Calculated properties

Mg₃ZnO₄ (Cmmm, No. 65); r2SCAN; 44 component of the elastic stiffness tensor in Voigt notation: 140 GPa; 55 component of the elastic stiffness tensor in Voigt notation: 84.1 GPa; 66 component of the elastic stiffness tensor in Voigt notation: 139 GPa
Mo₃Al₂Si₄ (C2, No. 5); r2SCAN; 11 component of the elastic stiffness tensor in Voigt notation: 396 GPa; 12 component of the elastic stiffness tensor in Voigt notation: 87.2 GPa; 13 component of the elastic stiffness tensor in Voigt notation: 101 GPa; 22 component of the elastic stiffness tensor in Voigt notation: 376 GPa; 23 component of the elastic stiffness tensor in Voigt notation: 101 GPa; 33 component of the elastic stiffness tensor in Voigt notation: 452 GPa
Y₅Te₅S₂ (C2/m, No. 12); r²SCAN+rVV10; 11 component of the elastic stiffness tensor in Voigt notation: 99.3 GPa; 12 component of the elastic stiffness tensor in Voigt notation: 48.9 GPa; 13 component of the elastic stiffness tensor in Voigt notation: 41.5 GPa; 22 component of the elastic stiffness tensor in Voigt notation: 106 GPa; 23 component of the elastic stiffness tensor in Voigt notation: 38.1 GPa; 33 component of the elastic stiffness tensor in Voigt notation: 109 GPa
Ca₅PdO₆ (C2/m, No. 12); r2SCAN; 46 component of the elastic stiffness tensor in Voigt notation: 11.2 GPa
BaAg2 (P6/mmm); r2SCAN; 11 component of the elastic stiffness tensor in Voigt notation: 69.2 GPa; 12 component of the elastic stiffness tensor in Voigt notation: 38.3 GPa; 13 component of the elastic stiffness tensor in Voigt notation: 24.3 GPa; 33 component of the elastic stiffness tensor in Voigt notation: 39.9 GPa; 44 component of the elastic stiffness tensor in Voigt notation: 18.5 GPa
Mn₃Pt₄Ga (I4/mmm, No. 139); r2SCAN; 11 component of the elastic stiffness tensor in Voigt notation: 263 GPa; 12 component of the elastic stiffness tensor in Voigt notation: 141 GPa; 13 component of the elastic stiffness tensor in Voigt notation: 148 GPa; 33 component of the elastic stiffness tensor in Voigt notation: 265 GPa; 44 component of the elastic stiffness tensor in Voigt notation: 95.0 GPa; 66 component of the elastic stiffness tensor in Voigt notation: 112 GPa
MnInO3 (P63/mmc); r²SCAN+U; 11 component of the elastic stiffness tensor in Voigt notation: 260 GPa; 12 component of the elastic stiffness tensor in Voigt notation: 169 GPa; 13 component of the elastic stiffness tensor in Voigt notation: 135 GPa; 33 component of the elastic stiffness tensor in Voigt notation: 301 GPa; 44 component of the elastic stiffness tensor in Voigt notation: 99.6 GPa
Y₆Bi₃SbTe₂ (C2/m, No. 12); r²SCAN+rVV10; 46 component of the elastic stiffness tensor in Voigt notation: -10.0 GPa